First-principles data

crystal & space group & functional & remark & formation energy [eV/atom] \\
\hline
cubic Co$_6$FeMn & Fm$\bar{3}$m & DFT (PBEsol) & doubtful: it includes the strain energy of another functional's geometry & 0.08 \\